Computed values

Calculations on the (010) facet of In6P3Sb2As (Cm, monoclinic) (19.5 Å thin film) with GGA-PBEsol yield an ionization potential of 4.69 eV.

With GGA-PBE, we obtain for Ti5Co (R-3m) (remark: doubtful: the cell and its end members may not have kept one structure) an energy of mixing from Ti and Co in the P63/mmc structure of -99.17 meV/atom.

With r²SCAN, we obtain for the (001) facet of LuAgSe2 (P2_12_12_1, orthorhombic) (6.7 Å thin film) a surface energy of 0.47 J/m².

Calculations on Ru15Au (Fmm2, orthorhombic) with TPSS yield a density of states within about 0.4 eV of the Fermi level of 0.897 states/eV per atom.

Calculations on Ga-site Mn (Mn_{Ga}) (site 3 of 5) in ordered In0.375Ga0.625N (P3m1, trigonal) (on 1 of 15 sublattice sites) with r²SCAN (remark: doubtful: the moment doesn't fit the electron count, so bands are partly filled on this k-mesh) yield a net spin moment of the cell of 3.873 μB and a largest spin moment on one atom of 3.588 μB.

With revPBE+D3(BJ), we obtain for LiAgF2 (R-3m) a computed band gap of 1.97 eV.

With PET-OMAD-S (machine-learned potential), we obtain for Ru4Al3Ge (Im-3m, cubic) a shear modulus (Hill average) of 104.2 GPa, a Young's modulus (Hill average) of 268.4 GPa, a highest zone-centre vibration of the computed cell of 351.4 cm⁻¹, an energy of mixing from RuGe and RuAl in the Pm-3m structure of -41.04 meV/atom, a Poisson's ratio (Hill average) of 0.288 and a longitudinal speed of sound in a polycrystal of 6.297 km/s.

Calculations on the (11-20) surface of FePtNi (P3m1) (6.6 Å film) with PET-OMat-S (machine-learned potential) yield a surface energy of 2.20 J/m².

With GGA-PBEsol, we obtain for a neutral Mn-on-Zn antisite defect (Mn_{Zn}) in spinel ZnMn2O4 (cell size N_atoms = 28) (remark: not the ground state) a mean outward shift of the defect site's first shell of neighbours of 0.020 Å and a largest shift of a host atom of 0.029 Å.

With GGA-PBEsol, we obtain for MgMnMo2N4 (P-3m1, trigonal) an energy of formation of -0.73 eV per atom.

With MACE-MPA-0 (machine-learned potential), we obtain for Mg-site Hg (Hg_{Mg}) in Mg2Al5 (I4/mmm, tetragonal) (on 1 of 10 sublattice sites) a substitution energy of 0.15 eV.

With GGA-PBEsol, we obtain for Al-site Hg (Hg_{Al}) (site 4 of 6) in GaAl6N7 (R3m, rhombohedral) (16.7% Hg doping) (remark: doubtful) a net spin moment of the cell of 1 μB and a largest spin moment on one atom of 0.651 μB.

Calculations on the (100) surface of Ni2Cu5 (C2/m) (4.1 Å film) with vdW-DF-C09 yield a work function of 4.53 eV.

Calculations on Si-site Ga (Ga_{Si}) in fluorite-type CoSi2 (Fm-3m, cubic) (on 1 of 16 sublattice sites) with GGA-PBE yield a density of states within about 0.4 eV of the Fermi level of 0.406 states/eV per atom.

Calculations on a neutral S-site vacancy (V_{S}) (next to 1 Cd and 3 Zn) in Cd3ZnS2Se2 (P3m1, trigonal) (supercell size: 32 atoms, reference: pure elements) with PET-OMat-S+D3(BJ) (machine-learned potential) yield a defect formation energy of 3.01 eV.

Calculations on a free-standing 2D crystal of GeP (C2/m, monoclinic) (3L) with HSE06@PBE yield an ionization potential of 4.95 eV.